{"compound": "(NO2)AsF6", "space_group": "P-1, No. 2", "method": "r2SCAN+rVV10", "E_f [eV atom⁻¹]": -1.70}
{"compound": "3C-SiC", "system": "B on the Si site (BSi)", "method": "a hydrogen-like model (on r2SCAN's band mass)", "remark": "a hydrogen-like estimate", "distance of the deepest charge transition level from the closer band edge [eV]": 0.18, "defect acceptor level above the valence band edge [eV]": 0.18}
{"compound": "Pt2GaSi2", "space_group": "P6_3/mmc, No. 194", "method": "r2SCAN", "computed band gap [eV]": 0.00}
{"compound": "Ta4Mo3Ir", "space_group": "Im-3m, No. 229", "method": "PBEsol", "E_f [eV atom⁻¹]": -0.34}
{"compound": "PrCuAsO", "space_group": "P4/nmm, No. 129", "method": "HSE06", "remark": "4f moments left out", "magnetic moment per atom [μB/atom]": 0.00}
{"compound": "Zr2GaC", "space_group": "P63/mmc", "method": "r2SCAN", "magnetic moment per atom [μB/atom]": 0.00}
{"compound": "rhombohedral KNbO3", "space_group": "R3m", "system": "(10-11) surface", "method": "r2SCAN", "remark": "may be polar", "surface energy [J/m2]": 0.91}
{"compound": "CaYO2(O2)", "space_group": "Cm, No. 8", "method": "r2SCAN", "remark": "without LO-TO splitting", "highest optical phonon frequency at Γ [1/cm]": 1198}
{"compound": "ZrAuGa2", "space_group": "P4/mmm, No. 123", "system": "(101) slab", "method": "PBEsol", "surface energy [J/m2]": 1.58}
{"compound": "Cu8Si3CS12", "space_group": "P1", "method": "B3LYP", "magnetic moment per atom [μB/atom]": 0.00}
{"compound": "Cs2CaTe2", "space_group": "Ibam, No. 72", "method": "r2SCAN", "E_f [eV atom⁻¹]": -1.50}
{"compound": "ordered CoGa0.5Al0.5", "space_group": "P4/mmm, No. 123", "system": "(110) slab", "method": "r2SCAN", "electron work function [eV]": 4.92}
{"compound": "Rb3FeCl5", "space_group": "I422", "method": "r2SCAN+U+rVV10", "remark": "the magnetic order is undecided", "site magnetic moment (max.) [μ_B]": 3.48, "volume magnetization μ0M [T]": 0.00, "energy of the lowest non-ferromagnetic order relative to the ferromagnetic state [meV per magnetic atom]": 0.0}
{"compound": "Ba2FeUO6", "space_group": "Fm-3m, No. 225", "system": "Ni in an interstitial position (Ni_{i})", "method": "r2SCAN+U", "binding energy of a single interstitial Ni atom [eV]": -3.04, "relaxation volume of one Ni interstitial [Å3]": 16.6, "net spin moment change of the simulation cell after inserting one nickel atom [μ_B]": 0.00}
{"compound": "Pt5ZnGa2", "space_group": "Cmmm, No. 65", "method": "r2SCAN", "incompressibility [GPa]": 218}
{"compound": "BaPtSi3", "space_group": "I4mm, No. 107", "system": "(100) slab", "method": "r2SCAN", "surface energy [J/m2]": 0.85}
{"compound": "MgRhSb", "space_group": "F-43m, No. 216", "method": "r2SCAN", "incompressibility [GPa]": 107}
{"compound": "CoSb3C8N8H20F24", "space_group": "P1, No. 1", "method": "r2SCAN+rVV10", "atomic volume [Å^3/atom]": 10.4}
{"compound": "Ag2GaBS4", "space_group": "I-4, No. 82", "method": "r2SCAN", "minimum site-exchange energy of two unlike atoms [eV]": 0.52}
{"compound": "LaNi4Pt", "space_group": "F-43m, No. 216", "system": "(100) slab", "method": "r2SCAN", "remark": "on (100), with the saddle 0.77 eV below the gas", "dissociative adsorption barrier of gas-phase H2O (r2SCAN) [eV]": 0.00}
{"compound": "Co2FeGa", "space_group": "Fm-3m", "system": "vacancy: Co", "method": "two-component LDA, unrelaxed", "positron lifetime at the Co vacancy [ps]": 167}
{"compound": "Sm3ThN4", "space_group": "Cmmm", "system": "(010) surface", "method": "RPBE", "RPBE E_ads(N2, molecular) [eV]": -0.15}
{"compound": "stillwellite-type SrBPO5", "method": "r2SCAN+U ΔSCF, scaled to measurement", "estimated energy of the first Ce³⁺ 4f–5d absorption band [eV]": 4.51}
{"compound": "Pd2PtCu", "space_group": "Cmmm", "system": "(100) surface", "method": "r2SCAN", "surface energy [J/m2]": 1.90}